Calculated properties

adsorbed layer of C atoms on Ir(211), slab cell with a surface area of 1.09 nm² by RPBE//rev-vdW-DF2 (remark: the surface itself rearranges; at best metastable in rev-vdW-DF2; lies above a mixture of thinner and denser layers in rev-vdW-DF2; may be far too high, as forms that rebuild the surface were set aside) → average formation energy per adsorbate at a coverage of 12.8 nm⁻², relative to gas-phase CH4 and H2 2.36 eV
amorphous In-Zn mixed oxide with a molar In-to-Zn ratio of 1:5, O vacancy (charge +1; the missing O was bonded to 1 In and 3 Zn; nearest metals Zn at 2.0 Å, In at 2.0 Å, Zn at 2.3 Å, Zn at 2.4 Å and Zn at 3.6 Å) by LAK on r²SCAN geometries (remark: not checked against measurements; a learned potential made the glass; this form is never the stable one in HSE06) → RMS field spread σB of the whole In, Ga and H EPR hyperfine pattern about its center of gravity 100.5 mT, rms width of the whole ESR spectrum from In, Ga and H hyperfine coupling with the dominant nucleus omitted 4.4 mT, spin participation ratio (as a fraction of a cell of about 150 atoms) 0.094
gas-phase reaction TeMe(NCO) → TeMe + NCO by PBE0-D3(BJ) (remark: not checked against measurements; spin-orbit coupling is treated only roughly) → bond-breaking enthalpy at 298 K 251.2 kJ/mol, ΔS_rxn at 298 K and 1 bar 143 J/(mol K)
Hf0.5Zr0.5O2:Mg (3.12 cat%) in the monoclinic P21/c phase with compensating V_O on 1.56% of sites, film constrained in plane to the (001) net of the polar phase, biaxially strained by +3%, own lowest-energy orientation, alloy modeled by one Zr16Hf15MgO63 SQS by r²SCAN+rVV10 → density (ρ) 7.624 g/cm3, effective frequency of the polar lattice vibrations 338 cm⁻¹
gaseous SnEt3Cl⁺, doublet, cation of: chlorotriethyltin by ωB97X-D3(BJ) → center-to-ligand d_min(Sn–C) 2.115 Å, longest centre–ligand distance r_max(Sn–C) 2.452 Å, internuclear separation R(Sn–Cl) 2.289 Å, C-Sn-C bond angle (min.) 98 deg, largest angle subtended at Sn by two C atoms 133 deg, minimum C-Sn-Cl angle 95 deg
amorphous SiO2 surface bearing 4.1 OH groups per nm², bis(ethylbenzene)molybdenum adsorbed on a full inhibitor layer of (dimethylamino)trimethylsilane (bound by SiMe3(NMe2) + H* → SiC3H9* + C2H7N; 2.8 per nm²), in-plane cell area 1.45 nm² by HSE06-D3(BJ)//r²SCAN+rVV10 (remark: not checked against measurements; one patch of a glass that a learned potential made; the slab has a lower form) → adsorption energy of the intact molecule, negative when bound -0.76 eV
Cu_Ga near the a-Al2O3/a-InGaZnO4 interface, z = 1.9 Å into amorphous InGaZnO4, with z = 0 at interface 1 by HSE (remark: one site in one model; a metastable level; includes a wider rearrangement of the stack; its depth differs with its charge; this method missed its lab check) → +2/+1 trap level above the valence band edge of amorphous InGaZnO4 1.35 eV, +1/0 trap level above the valence band edge of amorphous InGaZnO4 1.21 eV
complexation reaction [Hf(OH)4(H2O)2] + C2H4O3 ⇌ [Hf(C2H2O3)(OH)2(H2O)3] + H2O in aqueous medium, ligand, in any protonation state: glycolate by ωB97M-V/SMD//B3LYP-D4 with 12 explicit outer waters (remark: not checked against measurements, and ωB97M-V/SMD's mean absolute error on binding constants is 1.8 log units) → log10 equilibrium constant (25 °C) 8.6, ΔrG° at 25 °C -48.8 kJ/mol
gaseous IrOBr⁻, doublet, anion of: bromooxoiridium by ωB97X-D3(BJ) (remark: a ground state's spin is unsure) → harmonic wavenumber of normal mode 1 of 3 in order of increasing frequency 101 cm⁻¹, harmonic wavenumber of normal mode 2 of 3 in order of increasing frequency 237 cm⁻¹, harmonic wavenumber of normal mode 3 of 3 in order of increasing frequency 964 cm⁻¹
zinc-blende Ge0.5Si0.5 in F-43m, substitutional Ca on the Si site, modeled as ordered, 1 x 10^20 uncharged defects per cm^3, with off-centering of the calcium atom by r²SCAN + T-matrix and Boltzmann transport (remark: this method missed its lab check; rough, as its electronic state depends on the k-points; the real, disordered material conducts heat much less well; rough, as an atom is too loosely held to be harmonic; sensitive to a small gap between the defect's levels) → average defect scattering rate of 0.5 THz phonons from mass contrast alone 0.00026 ns⁻¹, average defect scattering rate of 1 THz phonons from mass contrast alone 0.0045 ns⁻¹, average defect scattering rate of 1.5 THz phonons from mass contrast alone 0.027 ns⁻¹, average defect scattering rate of 2 THz phonons from mass contrast alone 0.12 ns⁻¹, average defect scattering rate of 3 THz phonons from mass contrast alone 1.5 ns⁻¹, average defect scattering rate of 4 THz phonons from mass contrast alone 1.2 ns⁻¹
two-step (AB) thermal ALD of Mo on single-crystal Mo(321), A = MoCl5, B = Si2H6, doses: 10 Pa for 2 s then 100 Pa for 10 s, with 5 s purges by a mean-field microkinetic model on rev-vdW-DF2 (worse than guessing on published processes) (remark: this model missed its lab check; every site acts as a step edge in the model; some by-products' volatility is assumed; no growth of Mo; that may be false, as this functional puts deposition too far uphill) → net growth per cycle (GPC) of Mo at 100 °C 0.00 atoms/nm²
AlSb in F-43m, Ca on Al's site at the intrinsic stacking fault on (111), charge q = -1, vs. the same site in the bulk on the polar fault's lower-energy side by r²SCAN (VASP) (remark: not checked against measurements; uncertain by about 0.005 eV from the potential step across the fault) → site energy at 0.5 Å from the fault center toward the cation face (hexagonal stacking) -0.129 eV, E_site (hexagonal stacking, 3.1 Å from the fault midplane toward the anion face) -0.041 eV, E_seg (cubic stacking, 4.0 Å from the fault midplane toward the cation face) -0.081 eV, E_seg (cubic stacking, 11.2 Å from the fault midplane toward the cation face) 0.005 eV
germanium-doped tetragonal-phase ZrO2 (P42/nmc), doping level 18.8% of cation sites, 0 GPa, Zr26Ge6O64 quasirandom supercell, single configuration by r²SCAN+rVV10 (remark: this method missed its lab check) → mean static k value at fixed strain 30.8, minimum principal static dielectric constant (clamped, constant strain) 18.9, middle principal static relative permittivity at fixed strain 35.8, greatest principal value of the static relative permittivity tensor at zero strain change 37.9
amorphous InGaZnO4, O atom (bonded to 1 In, 1 Ga and 2 Zn at 1.85 to 2.22 Å), defect-free quenched configuration #6 by r²SCAN (remark: such values missed their lab check; a learned potential made the glass) → ¹⁷O C_Q 2.71 MHz, asymmetry parameter η of the electric field gradient tensor 0.64
a free-standing (-111) film of 3 cation layers cut from monoclinic (P21/c) Hf0.5Zr0.5O2, Hf and Zr in alternate planes, with 4 H2O taken up on each face per 44 Å² cell by one-shot HSE06 on r²SCAN+rVV10 orbitals and geometries (remark: not checked against measurements; some molecules are loosely bound and turn easily; sensitive to the arrangement of H) → change in ionization potential relative to the bare film (from the bulk VBM, averaged over both surfaces) -1.64 eV
Pt substituting for one Al atom in the top layer of Al/Ir-terminated IrAl(110) by rev-vdW-DF2 → height of Pt relative to the top atomic plane of the clean surface 0.06 Å, shift of Pt from its lattice site 0.06 Å, shortest Pt–Ir distance 2.70 Å, shortest Pt–Al distance 2.88 Å, Bader charge on Pt -0.44 e, maximum displacement of the host atoms 0.13 Å